Computed values

1. VNiRuGe (I-4m2, tetragonal): r²SCAN real permittivity ε′ at 633 nm 12, absorptive part ε$_{2}$ of the complex permittivity for 633 nm light 30